First-principles data

Formula; Space group; System; Method; Remark; Workfunction [eV]; measured
Zr2GaSb(010) surface; Amm2; 5.8 Å film; DFT-PBEsol; -; 3.86; -
MnP-type nickel monosilicide(001) surface; -; 11.0 Å film; DFT-PBE; -; 4.40; NiSi (Pnma): work function = 4.82 eV
AuSn4; -; (001)-oriented slab, about 10 Å thick, with Sb for the outermost Sn; DFT-PBEsol; -; 4.29; -
CoPd(100) surface; Pmmn; 4.0 Å film; DFT-PBEsol; -; 4.66; -
Hf2P2S(10-11) surface; P-3m1; 12.4 Å film; DFT-PBE; -; 4.84; -
WMoSi4; C2/m; (110) surface, 5.9 Å film; DFT-PBEsol; -; 4.99; -
Au2CuSn(110) surface; P4mm; 10.1 Å film; DFT (r2SCAN); -; 4.68; -
AuAg3; -; (0001) film, about 7 Å thick, with Cu for the outermost Ag; DFT-PBEsol; -; 4.89; -
WC-type niobium nitride(11-20) surface; -; 10.3 Å film; DFT-PBE; -; 4.06; NbN (phase not stated): work function = 3.92 eV
Fe2AlB2 MAB phase(100) surface; -; 8.7 Å film; DFT-PBEsol; -; 4.94; -
V2STe2(11-20) surface; P-6m2; 5.6 Å film; DFT-PBEsol; -; 5.04; -
Ta3Te4S2; -; sheet; DFT (LDA); -; 4.70; -
BiSbSTe2; -; As substituting for Te (next to 3 Sb) in a sheet, 25% As; SCAN; doubtful: the k-mesh, or the interpolation on it, may be too coarse; 5.18; -
LaNiBN(001) surface; P4/nmm; 14.9 Å film; RPBE; -; 2.08; -
Ag2PdO2(010) surface; Immm; 9.1 Å film; DFT-PBE; -; 5.10; -
Ni2ZnGa(110) surface; P4/mmm; 10.1 Å film; DFT-PBE; -; 4.73; -